Task: estimate the DFT-PBEsol result for BaLa3Cu20Au4 in Pm.
Answer: surface energy of the most stable facet and termination 1.00 J/m²

Q: What does DFT (r2SCAN) give for Sr10La2Cu3O6N6 in Immm?
A: The surface energy of the most stable facet and termination is 0.63 J/m².